Formula	System	Functional	Remark	Energy relative to the bulk rutile (P42/mnm) phase and free HF and H2O at 0 K [meV per cation]	Bulk energy of the corresponding polymorph with respect to rutile (P42/mnm) [meV per cation]
isolated TiO₂(001) slab of 6 cation layers cleaved from bulk anatase (I41/amd)	2×2 cell, with 1 × (O replaced by 2 F) on each face per 57 Å² cell	PBEsol on r²SCAN+rVV10 geometries	not checked against measurements; these methods wrongly put other TiO2 phases below rutile	88.5	-63.4